Simulation summary

r2SCAN gives IrAlBa2O6 [Fm-3m] a nearest-neighbour Al–O distance of 1.95 Å, a nearest-neighbour Ir–O distance of 2.00 Å and a nearest-neighbour Ba–O distance of 2.79 Å.